rhombohedral Ge2Si3C2 in R3m by PET-OMat-S (machine-learned potential) => lowest optical phonon at the zone centre (negative if imaginary) 55.47 cm⁻¹
rhombohedral Ag3TaSSe3 in R3m, +1% biaxial strain in the (11-20) plane by GGA-PBEsol => volume 28 Å³ per atom